{"compound": "polar Pca2₁ HfO2 containing Tb on 18.8% of cation sites together with compensating O-site vacancies on 4.69% of O sites", "system": "stress-free, Hf26Tb6O61 SQS supercell, one configuration", "method": "r2SCAN+rVV10", "remark": "the polar phase is strongly distorted", "mean Born effective charge of Tb [e]": 3.97, "mean Born effective charge of Hf [e]": 5.14, "mean Born effective charge of O [e]": -2.58}